Calculated properties

crystal  symmetry  method  result
Sc₄CoGa₁₂  Im3̄m  DFT-r2SCAN  electrons per atom (filled shells, Ga 4p) 2.1; band centre from the Fermi level (filled shells, Ga 4p) -3.78 eV
Mn3Cr2Ti(PO4)6  P1  r²SCAN+U  field gradient Vzz (Ti) 0.99 ×10²¹ V/m²; field gradient's asymmetry (Ti) 0.56; quadrupole coupling size (Ti) 5.93 MHz; highest NQR line (Ti) 1.23 MHz